DFT results

r²SCAN+rVV10 run on B12OS in R3m finished: volume = 8.0 Å³ per atom
r2SCAN meta-GGA run on AsFeOSr in Pm finished: largest atomic moment = 3.62 μB, magnetisation = 0.00 T, size of the spin polarisation at Fermi level = 0.00 %, lead of parallel spins over the best other order = -225 meV per magnetic atom
r2SCAN meta-GGA run on AlTi4Mo16Se12S20 in P-43m finished: energy of formation = -0.88 eV per atom
r²SCAN+rVV10 run on As3InPd3 in Pca2_1 finished: density = 8.74 g/cm³, energy above competing phases = 62 meV/atom, cohesive energy = 3.98 eV/atom, states at Fermi level = 0.30 per eV per atom